{"compound": "F on O's site in amorphous In-Ga-Zn oxide (In:Ga:Zn = 1:1:2)", "system": "at an O site originally bonded to Ga at 1.84 Å, Ga at 1.88 Å, Zn at 1.97 Å", "method": "HISS", "remark": "a learned potential made the glass; not checked against measurements; one site in one model; includes a lasting rearrangement of the glass", "(−1/+1) defect level below the bottom of the conduction band [eV]": -0.65}